Computed values

When Ga3B2NSb4 (R3m, no. 160) is calculated with HSE06, the ΔH_f is 0.28 eV/atom.

We ran PBEsol on intermetallic MnIr2Al3 (P4/mmm, no. 123) and found that its ΔH_f is -0.70 eV/atom.

When Ti3GaC2 MAX phase is calculated with r2SCAN, the ΔH_f is -0.97 eV/atom.

We ran PET-MAD-S 1.6 (machine-learned potential) on intermetallic RuCu2Al2 (P3m1, no. 156) and found that its ΔH_f is -0.19 eV/atom.

When ZrZn (P4/mmm) is calculated with RPA@r²SCAN, the ΔH_f is -0.30 eV/atom.

We ran r2SCAN on intermetallic Sc2CuGa3 (P3m1, no. 156) and found that its ΔH_f is -0.64 eV/atom.

When NbW2MoSi8 (niobium tungsten molybdenum silicide) (Cmmm, no. 65) is calculated with optB86b-vdW, the ΔH_f is -0.39 eV/atom.

When ordered Zr2Al0.5Ga0.5 (I422, no. 97) is calculated with PET-OMAD-S (machine-learned potential), the ΔH_f is -0.41 eV/atom.